DFT results

## Pd3B (space group P21/c), (001) surface
r2SCAN meta-GGA results
specific surface energy: 1.37 J/m2